Computed values

[r2SCAN on r2SCAN+rVV10 geometries] bare α-Al2O3(0001), surface Al atom (bonded to 3 O, and to O of the adsorbate; 0.3 Å above the adsorbate-free surface's top heavy atom) beside intact adsorbed CO2, coverage 0.73 per nm²: ground-state QTAIM charge of Al = 2.48 e, Q_Bader of Al (final state, incl. core-hole charge) = 2.94 e